DFT results

Crystal	System	Method	Remark	Result
amorphous MoO3 with 4.1 OH per nm² (a model of molybdenum's native oxide)	reaction O-[C6H11]* + Hf(NMe2)4 → O-Hf(NMe2)3* + [C6H11]NMe2 (Hf(NMe2)4 = tetrakis(dimethylamido)hafnium) at a full inhibitor layer of 3-hexyne (bound by hexyne + H* → C6H11*; 2.7 per nm²), less one molecule per cell,, 1.46 nm² cell	optB88-vdW//r2SCAN+rVV10	not checked against measurements; one patch of a glass that a learned potential made	reaction energy with the products still adsorbed, referenced to the separated reactants -1.91 eV; ΔEr for non-interacting reactants going to non-interacting products -1.22 eV
hydroxylated monoclinic ZrO2(-111), with 4.5 bridging OH per nm², carrying the product of Mo(C6H6)2 → Mo(C6H6)* + C6H6	reaction Mo(C6H6)* + H2 → Mo(H2)* + C6H6 (with the co-reactant's H-H bond parted), 1.33 nm² cell	optB88-vdW//r2SCAN+rVV10	not checked against measurements; the precursor's own reaction is doubtful	ΔEr for non-interacting reactants going to non-interacting products 2.07 eV; overall reaction energy, separated reactants to separated products (annealed surface) 1.86 eV
clean (110) facet of W	reaction C8H20NSi* + H2O → SiMe2(nBu)(NMe2) + OH* at a full inhibitor layer of butyl(dimethylamino)dimethylsilane (bound by SiMe2(nBu)(NMe2) → SiC8H20N* + ½ H2; 2.0 per nm²), 1.48 nm² cell	rev-vdW-DF2//r2SCAN+rVV10	r2SCAN+rVV10 missed its lab check on layers' densities and losses	reaction energy with the products still adsorbed, referenced to the separated reactants -0.80 eV; ΔEr for non-interacting reactants going to non-interacting products 0.17 eV; reaction energy for desorption of the gaseous product 0.98 eV
clean (110) facet of Mo	reaction [O]* + MoO2Cl2 → Cl* + [O]MoO2Cl* at a full inhibitor layer of acetic acid (bound by AcOH → C2H3O* + O* + ½ H2; 3.9 per nm²), 1.54 nm² cell	r2SCAN+rVV10	not checked against measurements; what leaves is a radical	ΔEr for non-interacting reactants going to non-interacting products 3.75 eV
bare TiN(100)	reaction [C4H9S]* + ZnEt2 → Et* + [C4H9S]ZnEt (ZnEt2 = diethylzinc) at a full inhibitor layer of butanethiol (bound by BuSH → C4H9S* + ½ H2; 5.6 per nm²), 1.78 nm² cell	r2SCAN+rVV10	not checked against measurements; other bonds change too; the reference layer relaxed to a lower form	ΔEr for non-interacting reactants going to non-interacting products 2.08 eV
amorphous SiO2 with 4.1 OH per nm²	reaction O-H* + Cu(dmap)2 → O-Cu(dmap)* + Hdmap (Cu(dmap)2 = bis(1-dimethylamino-2-propoxo)copper) at a full inhibitor layer of (dimethylamino)trimethylsilane (bound by SiMe3(NMe2) + H* → SiC3H9* + C2H7N; 2.8 per nm²), less one molecule per cell,, 1.45 nm² cell	optB88-vdW//r2SCAN+rVV10	not checked against measurements; one patch of a glass that a learned potential made; the slab has a lower form	ΔEr for non-interacting reactants going to non-interacting products 0.14 eV
clean (111) facet of Cu	reaction HfCl4 → HfCl3* + Cl* at a full inhibitor layer of CF3C2H4SH (bound by CF3C2H4SH → C3H4SF3* + ½ H2; 6.1 per nm²), 1.48 nm² cell	optB88-vdW//r2SCAN+rVV10	not checked against measurements; a surface atom is drawn up, over an unknown barrier	reaction energy with the products still adsorbed, referenced to the separated reactants 2.34 eV
amorphous Al2O3 with 7.2 OH per nm²	reaction WOCl4 → WOCl3* + Cl* at a full inhibitor layer of aniline (bound by aniline + OH* → C6H6N* + H2O; 4.5 per nm²), less one molecule per cell,, 1.11 nm² cell	HSE06-D3(BJ)//r2SCAN+rVV10	not checked against measurements; one patch of a glass that a learned potential made; the slab has a lower form	reaction energy with the products still adsorbed, referenced to the separated reactants 1.13 eV